First-principles data

rVV10 run on CO2 (carbon dioxide) (space group R-3c, #167) finished: lowest optical phonon at the zone centre (negative if imaginary) = 27.50 cm⁻¹
AM05 run on Ta (space group Im-3m) finished: density of states within about 0.2 eV of the Fermi level = 1.304 states/eV per atom, mean Fermi velocity = 6.162 10⁵ m/s, Drude plasma energy (mean over directions) = 9.185 eV, resistivity times mean free path, ρλ (mean over directions) = 4.112 10⁻¹⁶ Ω m²; vs measured: plasma energy 6.2 eV
optPBE-vdW run on Cs2NaHgF6 (space group Fm-3m, #225), P = 4 GPa (remark: doubtful: the average over energy may be far from the value at the Fermi level itself, and can even change the other way) finished: density of states within about 0.2 eV of the Fermi level = 0.845 states/eV per atom
PET-OMat-S+D3(BJ) (machine-learned potential) run on Kr (krypton) (space group P63/mmc, #194), P = 3 GPa finished: volume = 38 Å³ per atom
MACE-MPA-0 (machine-learned potential) run on V2Cu3 (space group I4/mmm, #139) finished: elastic constant C11 = 222.7 GPa, elastic constant C12 = 61.05 GPa, elastic constant C13 = 109.3 GPa, elastic constant C33 = 167.4 GPa, elastic constant C44 = 96.15 GPa
PBEsol run on ZnNiSb2 (space group P-3m1, #164), using the AuNiSb2 cell parameters finished: resistivity from phonons at 300 K (in the basal plane) = 17.92 μΩ cm, resistivity from phonons at 300 K (along c) = 21.16 μΩ cm, electron-phonon coupling constant λ = 0.459, electrons' mean free path at 300 K = 7.736 nm
r2SCAN run on TmLa2O4I (space group P4/mmm, #123) finished: formation energy = -3.4 eV per atom
OFR2 run on ZrTiNbAu (space group Cmm2) finished: density of states within about 0.4 eV of the Fermi level = 1.068 states/eV per atom
HSEsol run on Nd2BiO2 (space group I4/mmm, #139) finished: computed band gap = 0.0 eV
LDA+U run on Gd3Rb2TlS6 (space group C2/m, #12) finished: largest spin moment on one atom = 6.877 μB
LDA run on HfSnO4 (space group I-4m2, #119) (remark: doubtful: it includes the strain energy of another functional's geometry) finished: formation energy = -2.9 eV per atom
r2SCAN run on Al3GaO6 (space group Pc, #7), +2% [010] uniaxial strain (remark: without LO-TO splitting) finished: highest zone-center phonon = 769 cm⁻¹